First-principles data

DFT-HSE06 run on WCo4Al3 (I4/mmm) finished: theoretical electronic band gap = 0.00 eV